Simulation summary

According to DFT-PBEsol, Pt2Si (I4/mmm) (compare: elements) has a band gap in PBEsol of 0.00 eV.